Simulation summary

1. H in place of one W atom 4.4 Å below the W(110) surface, H sits at the side of the vacancy, whose formation is included: rev-vdW-DF2 height h of H above the top atoms of the bare surface -4.62 Å, off-centre displacement of the hydrogen atom 1.32 Å, r(H–nearest W) 1.91 Å, net Bader charge of H -0.35 e, maximum host-atom displacement 0.08 Å
2. amorphous In-Ga-Zn-O (In:Ga:Zn = 5:1:6), O atom (bonded to 2 In and 1 Zn; 2.91 Å from the defect) at an O vacancy (charge 0; the missing O was bonded to 2 In and 2 Zn; nearest metals Zn at 2.1 Å, In at 2.3 Å, Zn at 2.3 Å, In at 2.5 Å and Zn at 2.9 Å): LAK on r2SCAN geometries (remark: such values missed their lab check; a learned potential made the glass; it may ionize in a larger cell) ¹⁷O quadrupolar coupling constant C_Q 3.30 MHz
3. the second intermediate in the aqueous cleavage of the Si-N bond of Si(OH)3-NH2 (a cluster model of silicon nitride) by water (helped by NH4⁺), 3 further explicit waters, etchant at 1 mol/L, associative path; at this point: adduct: ωB97M-V/SMD//B3LYP-D4 Wiberg bond order between the central Si and the leaving N 0.41, IAO charge on the central Si atom 1.86 e, q_IAO(leaving N) -0.76 e
4. the aqueous cleavage of the Si-C bond of Si(OH)3-CH3 (a cluster model of a low-k organosilicate) by HF, 3 further explicit waters, etchant at 1 mol/L, associative path: B3LYP-D4/C-PCM (remark: this method missed its lab check) ΔG(lower → upper point) at T = 25 °C using the barrier-determining pair from ωB97M-V 183.2 kJ mol⁻¹
5. clean C54 TiSi₂(001) surface, C atom (bonded to O and Co, and to 2 Si and Ti of the surface) of intact adsorbed CoCp(CO)2, surface coverage 0.64 nm⁻²: RPBE ΔSCF on r2SCAN+rVV10 geometries (remark: not checked against measurements; the thin slab distorts; the surface is metastable, as it has a lower form; at best metastable, as a reacted form is lower; a bond of the surface opens) C 1s CLS (ref. C bonded to O and Co in gaseous Co(C5H5)(CO)2, work function of the adsorbate-free surface added) -4.62 eV
6. polar orthorhombic (Pca21) Hf₀.₅Zr₀.₅O₂ with La on 6.25% of the cation sites and compensating vacancies on 1.56% of the O sites, (111)-oriented film, ε = -2% (biaxial), one Hf₁₅Zr₁₅La₂O₆₃ special quasirandom structure, monodomain, x1 along the long cell axis, x3 along P referenced to fluorite: r²SCAN (remark: not checked against measurements) elastic stiffness constant C11 377 GPa, elastic stiffness constant C22 377 GPa, elastic stiffness constant C33 384 GPa, elastic stiffness constant C23 131 GPa, elastic stiffness constant C13 125 GPa, elastic stiffness constant C12 153 GPa
7. Ni5 cluster on Cu(111), most favorable stacked or standing-up configuration: r2SCAN+rVV10 d_min(Ni-Ni) in the cluster 2.31 Å, distance to the nearest surface Cu atom 2.36 Å, cluster net charge from Bader analysis 0.18 e, m_s of the cluster (Hirshfeld, net) 4.8 Bohr magnetons, E_adh (vs. isolated cluster at its as-adsorbed geometry, positive if bound) 7.99 eV
8. elementary reaction Ti(CH₃C(CH₂)CH₃)F₃* → TiF₃* + CH₃C(CH₂)CH₃* on the Al termination of Al₃Ti(110): RPBE//rev-vdW-DF2 (remark: no saddle was found on the path) energy barrier of the proposed pathway from the adsorbed reactant 0.11 eV
9. 3C-SiC (space group F-43m), interstitial As (Asᵢ), charge state +5, free-carrier scattering neglected: HSE06 (partly with r2SCAN force constants) + T-matrix and Boltzmann transport (remark: the same calculation in r2SCAN missed its lab check on dopants that give free carriers; the defect's scattering is probably a little low; may not be converged in the phonon mesh) phonon thermal conductivity at room temperature and a defect density of 1 × 10¹⁷ cm⁻³ 539 W m-1 K-1, phononic thermal conductivity at room temperature with 1 × 10¹⁸ defects per cubic centimeter 517 W m-1 K-1, κ_ph (T = 300 K, n_def = 1 × 10¹⁹ cm⁻³) 396 W m-1 K-1, lattice thermal conductivity at room temperature for a defect concentration of 1 × 10²⁰ cm⁻³ 195 W m-1 K-1
10. neutral Sn atom interacting with a neutral Hg atom in vacuum, Φ = V/V_C, with V_C the bare-nucleus Coulomb repulsion, lowest electronic state found: scalar-relativistic r2SCAN (remark: not checked against measurements) interatomic screening function at 0.9 Å separation 0.00823, interatomic screening function at 1 Å separation 0.00584, interatomic screening function at 1.1 Å separation 0.00419, interatomic screening function at 1.2 Å separation 0.00299, interatomic screening function at 1.3 Å separation 0.00211, interatomic screening function at 1.4 Å separation 0.00147
11. polar orthorhombic (Pca21) ZrO2 with Al on 6.25% of the cation sites, compensating vacancies on 1.56% of the O sites and uncompensated vacancies on 3.12% of the O sites, stress-free, one quasi-random Zr30Al2O61 cell: r²SCAN (remark: not checked against measurements) bulk modulus (Voigt–Reuss–Hill average) 198 GPa, G_VRH 87 GPa
12. intermediate formed when TaF₅ undergoes gas-phase ligand exchange with Al(CH₃)₂Cl to yield TaClF₄ and Al(CH₃)₂F, singlet state, old and new bonds both present: ωB97X-D3(BJ) distance between the Al and F atoms that become bonded in the reaction 1.84 Å, Al–F Mayer BO (bond made in the reaction) 0.53
13. CH₃ on Ni-terminated delta-Ni₂Si(100), cell setting b < a < c, surface cell area 1.05 nm²: r2SCAN+rVV10//rev-vdW-DF2 (remark: not checked against measurements; the surface itself rearranges; at best metastable in rev-vdW-DF2; may be far too high, as forms that rebuild the surface were set aside) ΔE_ads per adsorbate (mean, 12.4 nm^-2, negative = exothermic) -1.19 eV
14. reaction Ti(CH3CH(CH3)O)4(NH3)* → Ti(CH3CH(CH3)O)3(NH3)* + CH3CH(CH3)O* on N/Ti-terminated TiN(100): RPBE//rev-vdW-DF2 (remark: this method puts whole depositions too far uphill) reaction energy relative to isolated adsorbed species, without coadsorbate interactions 0.16 eV
15. Ti at the Σ11 (113)[1-10] symmetric tilt grain boundary in fcc Ir, substituting for Ir, 8.16 solute atoms per nm²: PBEsol + Landauer transport (remark: the same calculation in r2SCAN missed its lab check on pure metals' clean boundaries; the solute hardly binds there; the solute's site lies off the boundary plane; may not be converged) RA_doped − RA_clean 0.884 fΩ m², Sharvin-corrected specific resistance 1.16 fΩ m², ⟨R⟩, average electron reflection probability 70.4 %, specific Landauer conductance (per unit area) 0.6059 ×10¹⁵ S/m²
16. gas-phase dissociative electron attachment e⁻ + SiCl2(NEt2) → SiCl(NEt2)⁻ + Cl: ωB97M-V//ωB97X-D3(BJ) (remark: not checked against measurements) reaction threshold energy from thermochemistry at 0 K 2.47 eV
17. one Ir atom on free-standing monolayer 1T-PtSe2 with two Se vacancies, one in each face and as close as they can be, where it lands, in a periodic sheet of 46 atoms: HSE06+rVV10 on r2SCAN+rVV10 geometries E_HOMO vs. vacuum level on the side with the atom -5.75 eV, absolute LUMO level on the vacuum scale, atom side -4.59 eV
18. reaction Si(SiH₃)(OH)F-SiH₃ + OH⁻ (Si-Si cleavage, aqueous, Si cluster model), with 3 extra explicit water molecules and 1 M etchant, via an associative route: LC-ωPBE-D3(BJ)/SMD//B3LYP-D4 (remark: this method missed its lab check; the change with temperature is unreliable) log10(k_Eyring/s⁻¹) per bond at 80 °C with 1 mol/L etchant 6.2
19. low-density a-InGaZnO₄ (ρ = 5.53 g/cm³), O atom (bonded to 2 In and 2 Zn at 1.92 to 2.21 Å), pristine, quenched model 7: r2SCAN with semicore states (remark: such values missed their lab check; a learned potential made the glass) ¹⁷O quadrupolar coupling constant C_Q -1.05 MHz
20. reactant complex of the gas-phase abstraction Mo(N(CH3)2)4 + OH → Mo(CH3NCH2)(N(CH3)2)3 + H2O, doublet state: ωB97X-D3(BJ) C–H distance (bond broken in the reaction) 1.10 Å, Mayer bond order of the C–H bond broken in the reaction 0.94, distance between the O and H atoms that become bonded in the reaction 2.23 Å, O–H Mayer BO (bond made in the reaction) 0.00
21. B at the coincidence interface between Ru(0001) and bcc Ta(110), one impurity atom per 0.76 nm², near-coincidence match of 6:5 surface cells, in-plane rotation 19.5°, misfit accommodated by straining the tantalum 0.2% and -1.8%: RPBE (remark: the same calculation in r2SCAN missed its lab check; an idealized interface, with no sites tried inside the Ta; the conductor would break within itself first) change in Griffith work of interfacial separation per solute atom (Rice-Wang, negative if embrittling), solute on the tantalum fracture surface 0.04 eV
22. solid Zn(tBu)2, molecular solid crystallizing in Pnma with 4 formula units in the primitive cell: r2SCAN+rVV10//rev-vdW-DF2 (remark: the same calculation in rev-vdW-DF2 missed its lab check on differences between like compounds) static energy of sublimation ΔE_sub, phonons and molecular vibrations excluded 81.4 kJ mol⁻¹, sublimation enthalpy ΔH_sub at 298 K 77.1 kJ mol⁻¹
23. the aqueous equilibrium [SnF(H2O)3]⁺ ⇌ [SnF(OH)(H2O)2] + H⁺: ωB97M-V/C-PCM//B3LYP-D4 with no outer waters and a literature proton hydration energy (remark: the same calculation in ωB97M-V/SMD missed its lab check) pK_a at 25 °C -1.4
24. gas-phase dissociative electron attachment e⁻ + SeH(OEt) → Se(OEt) + H⁻: ωB97M-V//ωB97X-D3(BJ) (remark: not checked against measurements) reaction threshold energy from thermochemistry at 0 K 2.16 eV